First-principles data

[r²SCAN+rVV10] SnGeSeS(010) (space group #26): surface energy γ = 0.36 J/m^2